{"compound": "Mg3ZnO4", "space_group": "Pmmm", "system": "-2% uniaxial strain along [010]", "method": "DFT-r2SCAN", "E_strain [meV atom⁻¹]": 3.203, "uniaxial tensile stress (negative in compression) [GPa]": -5.436}
{"compound": "TlInCl4Br2", "space_group": "P1", "method": "r²SCAN+D3(BJ)", "atomic volume [Å³/atom]": 29.2}
{"compound": "CsTe", "space_group": "Pbam, #55", "method": "WC", "remark": "doubtful: it includes the strain energy of another functional's geometry", "formation enthalpy [eV/atom]": -0.86}
{"compound": "YPt2Ge2", "space_group": "I4/mmm, #139", "method": "PET-OMAD-S (machine-learned potential)", "min. optical phonon freq. at Γ (imag. as negative) [cm-1]": -29.73}
{"compound": "GeAsSe", "space_group": "Pnna, #52", "system": "+3% biaxial (001) strain at constant perpendicular cell length", "method": "rVV10", "mean biaxial stress (tension positive) [GPa]": 2.444}
{"compound": "Sr2PtPd3", "space_group": "R-3m, #166", "method": "DFT-PBEsol", "elastic modulus C33 [GPa]": 185.4, "elastic modulus C44 [GPa]": 40.41, "direction-averaged Drude plasma frequency [eV]": 3.560, "ħω_p,ab [eV]": 3.237, "ω_p ∥ c [eV]": 4.130, "orientation-averaged ρλ product [10⁻¹⁶ Ω m²]": 17.16}
{"compound": "Pd2Cl5F3", "space_group": "Cm, #8", "system": "(001) plane strained biaxially by -3.6%", "method": "DFT-HSE06", "computed lowest direct band-gap energy E_dir [eV]": 1.270}
{"compound": "KCd2InSe4", "space_group": "I-42m, #121", "system": "(001) plane strained biaxially by +2%", "method": "MACE-MPA-0 (machine-learned potential)", "remark": "doubtful: it relaxed to a cell whose proportions differ from the given one's by over 8%", "atomic volume [Å³/atom]": 32.3}